First-principles data

Q: What does r2SCAN+rVV10 give for a full inhibitor layer of butanethiol (bound by BuSH + OH* → C4H9S* + H2O) on amorphous SiO2 surface with an OH density of 4.1 nm⁻² (lateral cell area 1.45 nm², 3.4 molecules per square nanometre) (remark: one patch of a glass that a learned potential made; the full layer is unfavourable at 200 °C and 100 Pa; the slab has a lower form; this layer may not form)?
A: The mean interatomic distance of the S-Si bonds to the surface is 2.11 angstrom, the mean Q_Bader of a molecule's largest adsorbed fragment is -0.69 e and the change in the cell's dipole moment from the uninhibited surface (positive if its positive end points outward) is 0.63 e Å.